Calculated properties

DD-PBE0 on HSE06 geometries run on Si-I, osmium at an interstitial site, charge 0, spin 1, about Td symmetry, nucleus: Si with 4 Si at 2.35 to 2.39 Å and 1 Os at 2.71 Å, 2.71 Å from the atom with the most spin, mean of 6 alike finished: ∫(ρ↑ − ρ↓) dV over the atom's Voronoi cell = 0.018 electrons